HSE06 gives InOF [Fddd, orthorhombic] a calculated VBM–CBM gap of 3.1 eV.
HSE06 predicts that NaCoO2 [Fd-3m, cubic] has a calculated VBM–CBM gap of 4.2 eV.